Compound & System & Theory & Remark & Result \\
\hline
aqueous-phase ligand exchange [Au(C₂H₃O₂)(H₂O)] + C₂H₃O₂⁻ ⇌ [Au(C₂H₃O₂)₂]⁻ + H₂O & ligand, in any protonation state: acetate & PBE0-D3(BJ)/SMD//B3LYP-D4 with 12 explicit outer waters & the same calculation in ωB97M-V/SMD missed its lab check; the method's mean absolute error on like measurements is 3.3 log units & log10 of the complex formation constant at 25 °C 1.4 \\
complex formation equilibrium C₃H₄N₂ + [Fe(C₃H₄N₂)(H₂O)₅]²⁺ ⇌ [Fe(C₃H₄N₂)₂(H₂O)₄]²⁺ + H₂O in aqueous medium & ligand, in any protonation state: imidazole & ωB97M-V/SMD//B3LYP-D4 with no outer waters & this method missed its lab check; the method's mean absolute error on like measurements is 9.3 log units & log10 of the complex formation constant at 25 °C 2.5; standard molar Gibbs energy of reaction at 25 °C -14.1 kJ/mol \\
[NiI(H₂O)₅]⁺(aq) + I⁻(aq) ⇌ [NiI₂(H₂O)₄](aq) + H₂O & - & ωB97M-V/SMD//B3LYP-D4 with no outer waters & this method missed its lab check; the method's mean absolute error on like measurements is 9.3 log units & log10 of the complex formation constant at 25 °C 1.3; standard molar Gibbs energy of reaction at 25 °C -7.3 kJ/mol \\
reaction of [Bi(NH₃)₂(H₂O)₆]³⁺ with NH₃ in water to yield [Bi(NH₃)₃(H₂O)₅]³⁺ and H₂O & - & PBE0-D3(BJ)/SMD//B3LYP-D4 with 12 explicit outer waters & the same calculation in ωB97M-V/SMD missed its lab check; the method's mean absolute error on like measurements is 3.3 log units & log10 of the complex formation constant at 25 °C 1.4 \\
formation of [Ti(C₂H₅NO₂)(OH)(H₂O)₄]²⁺ from [Ti(H₂O)₆]³⁺ and C₂H₄NO₂⁻ in aqueous solution with release of H₂O & ligand, in any protonation state: glycinate & ωB97M-V/SMD//B3LYP-D4 with 12 explicit outer waters & this method missed its lab check; the method's mean absolute error on like measurements is 2.5 log units & log10 of the complex formation constant at 25 °C 9.5; standard molar Gibbs energy of reaction at 25 °C -54.1 kJ/mol \\
formation of [Ti(C₅H₇O₂)(H₂O)₄]²⁺ and 2 H₂O from [Ti(H₂O)₆]³⁺ and C₅H₇O₂⁻ in aqueous solution & ligand, in any protonation state: acetylacetonate & ωB97M-V/C-PCM//B3LYP-D4 with no outer waters & the same calculation in ωB97M-V/SMD missed its lab check & log10 of the complex formation constant at 25 °C 33.6 \\
formation of [Fe(C₆H₉N₃O₂)(OH)(H₂O)₃]²⁺ and 2 H₂O from [Fe(H₂O)₆]³⁺ and C₆H₈N₃O₂⁻ in aqueous solution & ligand, in any protonation state: L-histidinate & r2SCAN-D4/SMD//B3LYP-D4 with no outer waters & the same calculation in ωB97M-V/SMD missed its lab check; the method's mean absolute error on like measurements is 10.1 log units & log10 of the complex formation constant at 25 °C 33.0 \\
stepwise complex formation reaction [Fe(H₂O)₆]²⁺ + I⁻ ⇌ [FeI(H₂O)₅]⁺ + H₂O in aqueous medium & - & ωB97M-V/SMD//B3LYP-D4 with no outer waters & this method missed its lab check; the method's mean absolute error on like measurements is 9.3 log units & log10 of the complex formation constant at 25 °C 2.8; standard molar Gibbs energy of reaction at 25 °C -16.0 kJ/mol \\
the aqueous equilibrium [Ba(H2O)9]²⁺ + H3SiO4⁻ ⇌ [Ba(H3SiO4)(H2O)8]⁺ + H2O & ligand, in any protonation state: silicate & ωB97M-V/C-PCM//B3LYP-D4 with no outer waters & the same calculation in ωB97M-V/SMD missed its lab check & log10 of the complex formation constant at 25 °C 7.5 \\
complexation reaction [SnCl₂(H₂O)] + Cl⁻ ⇌ [SnCl₃]⁻ + H₂O in aqueous solution & - & ωB97M-V/SMD//B3LYP-D4 with 12 explicit outer waters & this method missed its lab check; the method's mean absolute error on like measurements is 2.5 log units & log10 of the complex formation constant at 25 °C -0.5; standard molar Gibbs energy of reaction at 25 °C 3.1 kJ/mol \\
aqueous-phase ligand exchange [Pt(C₂O₄)(H₂O)₂] + C₂O₄²⁻ → [Pt(C₂O₄)₂]²⁻ + 2 H₂O & ligand, in any protonation state: oxalate & DLPNO-CCSD(T)/CBS//B3LYP-D4 plus ωB97M-V/SMD solvation with no outer waters & the same calculation in ωB97M-V/SMD missed its lab check; the method's mean absolute error on like measurements is 9.5 log units & log10 of the complex formation constant at 25 °C 18.9 \\
binding of C₂H₇NO to [Bi(C₂H₈NO)(OH)(H₂O)₅]³⁺ in water to give [Bi(C₂H₆NO)(C₂H₈NO)(H₂O)₄]³⁺ and 2 H₂O & ligand, in any protonation state: ethanolamine & PBE0-D3(BJ)/SMD//B3LYP-D4 with 12 explicit outer waters & the same calculation in ωB97M-V/SMD missed its lab check; the method's mean absolute error on like measurements is 3.3 log units & log10 of the complex formation constant at 25 °C 7.0 \\
reaction of [Fe(H₂O)₆]³⁺ with C₆H₁₅NO₃ in water to yield [Fe(C₆H₁₅NO₃)(H₂O)₅]³⁺ and H₂O & ligand, in any protonation state: triethanolamine & r2SCAN-D4/SMD//B3LYP-D4 with 12 explicit outer waters & the same calculation in ωB97M-V/SMD missed its lab check; the method's mean absolute error on like measurements is 2.9 log units & log10 of the complex formation constant at 25 °C 9.2 \\
reaction of [Bi(CH₃N₅)(OH)(H₂O)₅]²⁺ with CH₂N₅⁻ in water to give [Bi(CH₃N₅)₂(OH)₂(H₂O)]⁺ and 3 H₂O & ligand, in any protonation state: 5-aminotetrazolate & ωB97M-V/C-PCM//B3LYP-D4 with no outer waters & the same calculation in ωB97M-V/SMD missed its lab check & log10 of the complex formation constant at 25 °C 11.1 \\
reaction [Co(H₂O)₆]²⁺ + C₆H₁₅NO₃ ⇌ [Co(C₆H₁₅NO₃)(H₂O)₂]²⁺ + 4 H₂O in aqueous solution & ligand, in any protonation state: triethanolamine & ωB97M-V/SMD//B3LYP-D4 with 12 explicit outer waters & this method missed its lab check; the method's mean absolute error on like measurements is 2.5 log units & log10 of the complex formation constant at 25 °C 7.5; standard molar Gibbs energy of reaction at 25 °C -42.6 kJ/mol \\
reaction of [Fe(C₅H₇O₂)(H₂O)₄]²⁺ with C₅H₇O₂⁻ in water to give [Fe(C₅H₇O₂)₂(H₂O)₂]⁺ and 2 H₂O & ligand, in any protonation state: acetylacetonate & r2SCAN-D4/SMD//B3LYP-D4 with no outer waters & the same calculation in ωB97M-V/SMD missed its lab check; the method's mean absolute error on like measurements is 10.1 log units & log10 of the complex formation constant at 25 °C 22.0 \\